Computed values

[r²SCAN] Pd2Pt4Sn (P1, no. 1): plasma frequency = 2.72 eV, root-mean-square Fermi velocity = 2.10 ×10⁵ m/s, product of resistivity and mean free path = 16.2 ×10⁻¹⁶ Ω m², ω_p,min = 2.23 eV, maximum Drude plasma frequency = 3.06 eV, resistivity–mean free path product along the best axis = 13.0 ×10⁻¹⁶ Ω m²
[r²SCAN] LaNi4P3 (P4/mmm): plasma frequency = 4.33 eV, root-mean-square Fermi velocity = 3.67 ×10⁵ m/s, product of resistivity and mean free path = 10.2 ×10⁻¹⁶ Ω m², ω_p,min = 3.39 eV, maximum Drude plasma frequency = 4.73 eV, resistivity–mean free path product along the best axis = 8.64 ×10⁻¹⁶ Ω m²
[r²SCAN] Al3HfZr12 (P4/mmm, no. 123): plasma frequency = 2.77 eV, root-mean-square Fermi velocity = 2.55 ×10⁵ m/s, product of resistivity and mean free path = 17.5 ×10⁻¹⁶ Ω m², ω_p,min = 2.32 eV, maximum Drude plasma frequency = 2.97 eV, resistivity–mean free path product along the best axis = 15.2 ×10⁻¹⁶ Ω m²
[r²SCAN] Sc3IrB7 (Cmcm): plasma frequency = 2.48 eV, root-mean-square Fermi velocity = 3.28 ×10⁵ m/s, product of resistivity and mean free path = 27.4 ×10⁻¹⁶ Ω m², ω_p,min = 2.11 eV, maximum Drude plasma frequency = 2.89 eV, resistivity–mean free path product along the best axis = 20.7 ×10⁻¹⁶ Ω m²
[r²SCAN] Sr3Cu4Ag2 (C2/m): plasma frequency = 4.86 eV, root-mean-square Fermi velocity = 7.71 ×10⁵ m/s, product of resistivity and mean free path = 16.5 ×10⁻¹⁶ Ω m², ω_p,min = 3.92 eV, maximum Drude plasma frequency = 5.28 eV, resistivity–mean free path product along the best axis = 14.3 ×10⁻¹⁶ Ω m²
[r²SCAN] RhAu2Zn6 (C2/m): plasma frequency = 5.80 eV, root-mean-square Fermi velocity = 8.95 ×10⁵ m/s, product of resistivity and mean free path = 13.7 ×10⁻¹⁶ Ω m², ω_p,min = 5.20 eV, maximum Drude plasma frequency = 6.29 eV, resistivity–mean free path product along the best axis = 11.8 ×10⁻¹⁶ Ω m²
[r²SCAN] GeMoRu2 (P4/mmm, no. 123): plasma frequency = 6.13 eV, root-mean-square Fermi velocity = 5.75 ×10⁵ m/s, product of resistivity and mean free path = 8.09 ×10⁻¹⁶ Ω m², ω_p,min = 4.42 eV, maximum Drude plasma frequency = 6.83 eV, resistivity–mean free path product along the best axis = 6.70 ×10⁻¹⁶ Ω m²
[r²SCAN] Sr2Ir3PtSb4 (P-4m2): plasma frequency = 4.05 eV, root-mean-square Fermi velocity = 5.39 ×10⁵ m/s, product of resistivity and mean free path = 16.9 ×10⁻¹⁶ Ω m², ω_p,min = 2.31 eV, maximum Drude plasma frequency = 4.68 eV, resistivity–mean free path product along the best axis = 12.3 ×10⁻¹⁶ Ω m²